| Crystal | Symmetry | Theory | Remark | Formation enthalpy [eV per atom] |
|---|---|---|---|---|
| Al₂TiZrSb₂ | F222 | LAK | doubtful: it includes the strain energy of another functional's geometry | -0.29 |